Simulation summary

wurtzite GaN (P63mc), Ca on Ga's site next to a vacancy of N, in its lowest form at each charge | DD-r²SCAN (remark: not checked against measurements) | lowest principal value of the elastic dipole (positive if it expands the crystal) (charge 0): 5.3 eV | middle principal value of the elastic dipole (positive if it expands the crystal) (charge 0): 7.5 eV | highest principal value of the elastic dipole (positive if it expands the crystal) (charge 0): 13.3 eV